{"compound": "hydroxylated anatase TiO2(001) surface (4.7 terminal OH/nm²)", "system": "surface Ti atom (bonded to 6 O; 1.5 Å below the adsorbate-free surface's top heavy atom) beside intact adsorbed HfI4, coverage = 0.78/nm2", "method": "PBEsol ΔSCF on r2SCAN+rVV10 geometries", "remark": "its lab check passed, but had no case like this; the real surface's full reconstruction is left out; its calibration, in a metal, may not carry over; less sure, as electrons probably drifted into a level that the hole pulls down; less sure for a transition metal in a compound", "Ti 2p3/2 BE (vs. E_vac of the adsorbate-free surface, one-point calibration to experiment) [eV]": 463.20}